MgLa3Fe (Pm-3m) was studied in DFT (r2SCAN), where its lattice constant a equals 5.336 Å, its density equals 5.432 g/cm³ and its mean distance to the nearest neighbour equals 2.889 Å.
Ir₃Au (I4/mmm) was studied in rMS-RPBEl, where its volume equals 15 Å³ per atom.